Simulation summary

ωB97M-V with measured sublimation enthalpies gives the reaction Mo(CH2CHCH2)Cp(CO)2(g) + 3 CH3OH(g) → Mo(s) + 8/3 CH3CHCH2(g) + 3 HCHO(g) + 2 CO(g) (remark: this method missed its lab check) a reaction enthalpy ΔH at T = 298 K of 2.16 eV.
ωB97M(2) with measured sublimation enthalpies and rev-vdW-DF2's formation energy of the solid predicts that the reaction Cu(dmap)2(g) + 2 Al(C2H5)3(g) → CuAl2(s) + Hdmap(g) + CH3N(CH3)CH2C(CH3)O(g) + 6 C2H4(g) + 3 H2(g) (Hdmap: 1-dimethylamino-2-propanol, dmap: 1-dimethylamino-2-propoxide) (remark: the same calculation in ωB97M-V missed its lab check) has a reaction enthalpy ΔH at T = 298 K of 4.11 eV.
ωB97M(2) with measured sublimation enthalpies gives the reaction Rh(C2H4)2(acac)(g) + 7 HCOOH(g) → Rh(s) + 16 CO(g) + 29/2 H2(g) (acac: acetylacetonate) (remark: the same calculation in ωB97M-V missed its lab check) a reaction enthalpy ΔH at T = 298 K of 12.17 eV.
CCSD(T) with measured sublimation enthalpies and rev-vdW-DF2's formation energy of the solid predicts that the reaction MoF5(g) + 13/2 SiH2Cl2(g) → MoSi2(s) + 13/4 SiCl4(g) + 5/4 SiF4(g) + 13/2 H2(g) has a reaction enthalpy ΔH at T = 298 K of -9.94 eV.
ωB97M(2) with measured sublimation enthalpies gives the reaction RuH2(PF3)4(g) + 1/4 (CH3)3CNH2(g) → Ru(s) + 4 PF3(g) + CH4(g) + 1/4 NH3(g) (remark: the same calculation in ωB97M-V missed its lab check) a reaction enthalpy ΔH at T = 298 K of 1.97 eV.
ωB97M-V with measured sublimation enthalpies and rev-vdW-DF2's formation energy of the solid predicts that the reaction TaBr5(g) + 9/2 SiH4(g) → TaSi2(s) + 5/2 SiBr2(g) + 9 H2(g) (remark: this method missed its lab check) has a reaction enthalpy ΔH at T = 298 K of 1.09 eV.
ωB97M(2) with measured sublimation enthalpies and rev-vdW-DF2's formation energy of the solid predicts that the reaction IrH(PF3)4(g) + SiH3N(CH3)2(g) → IrSi(s) + HN(CH3)2(g) + 4 PF3(g) + 3/2 H2(g) (remark: the same calculation in ωB97M-V missed its lab check) has a reaction enthalpy ΔH at T = 298 K of 1.91 eV.
ωB97M-V with measured sublimation enthalpies and rev-vdW-DF2's formation energy of the solid gives the reaction Co(EtCp)2(g) + SiHCl3(g) → CoSi(s) + 2 cyclo[C(CHCH3)CHCHCHCH](g) + 3 HCl(g) (remark: this method missed its lab check) a reaction enthalpy ΔH at T = 298 K of 2.70 eV.
ωB97M-V with measured sublimation enthalpies and rev-vdW-DF2's formation energy of the solid gives the reaction TiF4(g) + 4 SiH2I2(g) → TiSi2(s) + 2 SiF2(g) + 4 H2(g) + 4 I2(g) (remark: this method missed its lab check) a reaction enthalpy ΔH at T = 298 K of 6.34 eV.
ωB97M-V with measured sublimation enthalpies and rev-vdW-DF2's formation energy of the solid predicts that the reaction NiCp2(g) + 1/3 Si3H8(g) → NiSi(s) + 2 CpH(g) + 1/3 H2(g) (remark: this method missed its lab check) has a reaction enthalpy ΔH at T = 298 K of -2.05 eV.
ωB97M(2) with measured sublimation enthalpies predicts that the reaction Ni(Me-amd)2(g) + 2 AlH(CH3)2(g) → Ni(s) + 2 Al(Me-amd)(CH3)2(g) + H2(g) (Me-amd: N,N'-dimethylacetamidinate) (remark: the same calculation in ωB97M-V missed its lab check) has a reaction enthalpy ΔH at T = 298 K of -4.23 eV.
ωB97M(2) with measured sublimation enthalpies gives the reaction Ir(acac)3(g) + 9/2 Zn(C2H5)2(g) → Ir(s) + 9/2 Zn(g) + 27/2 C2H4(g) + 6 CO(g) + 6 H2(g) (acac: acetylacetonate) (remark: the same calculation in ωB97M-V missed its lab check) a reaction enthalpy ΔH at T = 298 K of 16.97 eV.
ωB97M-V with measured sublimation enthalpies and rev-vdW-DF2's formation energy of the solid predicts that the reaction Al(CH3CH(CH2)CH3)3(g) + Ir(CH2CHCH2)3(g) → IrAl(s) + 7 CH3CCH(g) + 7 H2(g) (remark: this method missed its lab check) has a reaction enthalpy ΔH at T = 298 K of 12.15 eV.
ωB97M-V with measured sublimation enthalpies and rev-vdW-DF2's formation energy of the solid gives the reaction 3 Mo(CO)6(g) + 1/2 Si2H6(g) → Mo3Si(s) + 18 CO(g) + 3/2 H2(g) (remark: this method missed its lab check) a reaction enthalpy ΔH at T = 298 K of 4.97 eV.
ωB97M-V with measured sublimation enthalpies and rev-vdW-DF2's formation energy of the solid gives the reaction Ti(C6H6)2(g) + 2 Al(CH3)2Cl(g) + 39/2 H2(g) → TiAl(s) + Al(CH3)Cl2(g) + 15 CH4(g) (remark: this method missed its lab check) a reaction enthalpy ΔH at T = 298 K of -14.70 eV.
ωB97M(2) with measured sublimation enthalpies and rev-vdW-DF2's formation energy of the solid predicts that the reaction 2 Ni(Me-amd)2(g) + 1/2 Si2H6(g) → Ni2Si(s) + 4 CH3NC(CH3)NCH2(g) + 7/2 H2(g) (Me-amd: N,N'-dimethylacetamidinate) (remark: the same calculation in ωB97M-V missed its lab check) has a reaction enthalpy ΔH at T = 298 K of 2.67 eV.